Simulation summary

3C-SiC (space group F-43m), W on C's site, charge +4, W relaxed off the site, like an interstitial beside a vacancy
functional: r2SCAN + T-matrix
remark: not checked against measurements; the defect's scattering is probably a little low; a weak resonance can come from the cell's size
phonon-scattering resonance frequency f_res: 2.8 THz